According to r2SCAN, the Ca-Mg-Pd compound Ca2MgPd3 (R-3m) has a colour CIELAB (L*) of 79, a colour CIELAB (a*) of 6, a colour CIELAB (b*) of 7 and a colour CIELAB (C*) of 9.

According to r2SCAN, Ca6SbO8 (Fm-3m) has an electrons per atom (filled shells, Sb 5s) of 1.2, a band centre from the Fermi level (filled shells, Sb 5s) of -9.17 eV, an electrons per atom (filled shells, Sb 5p) of 1.3, a band centre from the Fermi level (filled shells, Sb 5p) of -7.06 eV, an electrons per atom (filled shells, O 2p) of 5.3 and a band centre from the Fermi level (filled shells, O 2p) of -5.02 eV.

At the r2SCAN level, potassium thallium oxide (KTlO) (C2/m) shows an electrons per atom (filled shells, K 3p) of 5.9, a band centre from the valence band top (filled shells, K 3p) of -13.71 eV, an electrons per atom (filled shells, Tl 6s) of 1.5, a band centre from the valence band top (filled shells, Tl 6s) of -4.52 eV, an electrons per atom (filled shells, Tl 6p) of 1.0 and a band centre from the valence band top (filled shells, Tl 6p) of -1.79 eV.

At the r2SCAN level, TiRhPtZn (F-43m) shows a states at Fermi level with spin-orbit coupling of 0.80 per eV per atom and a cohesive energy with spin-orbit coupling of 4.94 eV/atom.

According to r2SCAN shifted to the HSE06 gap, BaGa4O7 (Pmn21) has a refractive index at 589 nm (along a) of 1.80, a refractive index at 589 nm (along b) of 1.78 and a refractive index at 589 nm (along c) of 1.79.

At the r2SCAN+rVV10 level, C7H6CdN4S2 (P2_1/c) shows a bulk modulus of 17 GPa.

According to r2SCAN+rVV10, rubidium cobalt chromium sulfide (Rb2CoCrS4) (Fddd) has an effective density of valence states at 300 K of 6.2e+20 per cm³, a distance to the next valence band of its spin of 0.00 eV and a distance to the valence top of the other spin of 0.73 eV.

According to r2SCAN, Mg3Sn (P63/mmc) has a mean Bader charge (Mg) of 1.10 e and a mean Bader charge (Sn) of -3.30 e.

According to r2SCAN, Au5ZnBi (P4/mmm) has a states at Fermi level with spin-orbit coupling of 0.27 per eV per atom.

According to r2SCAN, barium platinum boride (BaPt4B4) (I4/m) has a reflectance (450 nm) of 49 %, a reflectance (550 nm) of 51 %, a reflectance (633 nm) of 52 % and a reflectance (650 nm) of 54 %.

According to r2SCAN, LaRh2SbP (P4/nmm) has a states at the Fermi level per eV per atom of its element (La 5d) of 0.49, a states at the Fermi level per eV per atom of its element (La 4f) of 0.080, a states at the Fermi level per eV per atom of its element (Rh 4d) of 0.48, a states at the Fermi level per eV per atom of its element (Sb 5s) of 0.010, a states at the Fermi level per eV per atom of its element (Sb 5p) of 0.33 and a states at the Fermi level per eV per atom of its element (P 3p) of 0.19.

At the r2SCAN level, barium nickel copper phosphide (BaNiCuP2) (I-4m2) shows a colour CIELAB (L*) of 60, a colour CIELAB (a*) of 0.00, a colour CIELAB (b*) of 3 and a colour CIELAB (C*) of 3.

According to r2SCAN + spin-orbit coupling, Ba2TeS (P4/mmm) has a r2SCAN gap with the coupling of 1.86 eV.

At the r2SCAN+rVV10 level, potassium sodium selenide (KNaSe) (Pnma) shows an electron mass (along c) of 0.26 m_e, an electron mass (along a) of 0.27 m_e and an electron mass (along b) of 0.28 m_e.

According to r2SCAN, WC-type ruthenium monoboride has a unscreened plasma energy of free electrons of 5.98 eV, a least unscreened plasma energy over polarisations of 3.77 eV, a lowest plasmon of 13.57 eV, an interband onset of 0.68 eV, a sunlight absorbed by an opaque piece of 48 % and a daylight through a 10 nm film of 31 %.

According to r2SCAN, BaAg2BSe4 (I-42m) has a resistivity times mean free path along worst axis of 33.4 ×10⁻¹⁶ Ω m².

According to r2SCAN+rVV10, cesium sodium niobium iodide (Cs2NaNbI6) (Fm-3m) has a calculated band gap of 0.45 eV.

According to r2SCAN+rVV10, gadolinium cobalt chloride (Gd6CoCl10) (P-1) has an electron density of states mass of 13 m_e, an effective density of conduction states at 300 K of 1.2e+21 per cm³, a distance to the next conduction band of its spin of 0.25 eV, a hole mass of 9.0 m_e, a hole density of states mass of 4.8 m_e and an effective density of valence states at 300 K of 2.6e+20 per cm³.

At the r2SCAN+rVV10 level, mercury chromium titanium sulfide (Hg2Cr2TiS6) (C2/m) shows a magnetic moment of 0.00 μB per atom.

At the r2SCAN level, the Sc-Pd-Bi compound Sc4Pd15Bi (P4/mmm) shows a mean Bader basin volume (Sc) of 9.9 Å³, a mean Bader basin volume (Pd) of 17.4 Å³ and a mean Bader basin volume (Bi) of 18.3 Å³.

At the r2SCAN level, rubidium lithium americium oxide (RbLiAmO3) (Cmcm) shows a plasma frequency of 2.00 eV, a rms Fermi velocity of 3.04 ×10⁵ m/s, a resistivity times mean free path of 41.4 ×10⁻¹⁶ Ω m², a lowest plasma frequency of 0.13 eV, a highest plasma frequency of 2.98 eV and a resistivity times mean free path along best axis of 19.0 ×10⁻¹⁶ Ω m².

According to r2SCAN+rVV10, Cs2AgHCl6 (P42/mnm) has a formation energy of -1.32 eV per atom.

According to r2SCAN+U+rVV10, cobalt protactinium bromide (CoPa6Br15) (Im-3m) has a nearest neighbours (Co–Pa) of 2.70 Å and a nearest neighbours (Pa–Br) of 2.89 Å.

At the r2SCAN level, RhAu8 (I4/mmm) shows a reflectance (450 nm) of 55 %, a reflectance (550 nm) of 62 %, a reflectance (633 nm) of 69 % and a reflectance (650 nm) of 71 %.

According to r2SCAN+U, Na2Co(HPO3)2 (P2_12_12_1) has a hole mass (along a) of 6.2 m_e.

At the r2SCAN+rVV10 level, chromium thiophosphate (C2/m) shows an electron effective mass of 1.20 electron masses.

According to r2SCAN, HfTiZn2 (Fm-3m) has an electrons per atom (filled shells, Hf 5d) of 3.8, a band centre from the Fermi level (filled shells, Hf 5d) of -2.05 eV, an electrons per atom (filled shells, Ti 3d) of 3.1, a band centre from the Fermi level (filled shells, Ti 3d) of -1.35 eV, an electrons per atom (filled shells, Zn 3d) of 9.9 and a band centre from the Fermi level (filled shells, Zn 3d) of -7.41 eV.

At the r2SCAN level, lithium barium bismuth sulfide (LiBaBiS3) (Pnma) shows a formation energy of -1.41 eV per atom.

At the r2SCAN level, lithium barium aluminum germanide (Li2BaAl2Ge2) (R-3m) shows a states at the Fermi level of 0.14 per eV per atom.

At the r2SCAN level, the 193Ir Mössbauer spectrum of Cr-Rh-Ir compound CrRh6Ir (P4/mmm) shows an isomer shift against Ir metal (Ir) of 0.77 mm/s.

At the r2SCAN level, MnPt6Ga (P4/mmm) shows a plasma frequency of 5.25 eV, a rms Fermi velocity of 4.38 ×10⁵ m/s, a resistivity times mean free path of 8.51 ×10⁻¹⁶ Ω m², a lowest plasma frequency of 5.16 eV, a highest plasma frequency of 5.29 eV and a resistivity times mean free path along best axis of 8.49 ×10⁻¹⁶ Ω m².

According to r2SCAN, the Y-Ag-Ga compound Y2AgGa (Fm-3m) has an absorption of a small sphere in water (400 to 700 nm) of 17 μm²/μm³ and an absorption of a small sphere in water (700 to 1350 nm) of 5.9 μm²/μm³.